| Formula | Case | Theory | Remark | Hf 4f7/2 chemical shift referenced to the substrate's own Hf 4f7/2 line [eV] |
|---|---|---|---|---|
| amorphous HfO2 with 6.7 OH per nm² | surface Hf atom (bonded to 6 O, and to Se of the adsorbate; 3.3 Å below the adsorbate-free surface's top heavy atom) beside intact adsorbed H2Se, coverage 0.84 per nm² | PBEsol ΔSCF on r²SCAN+rVV10 geometries | its lab check passed, but had no case like this; one small patch, and a learned potential made the glass; less sure for a transition metal in a compound | 0.20 |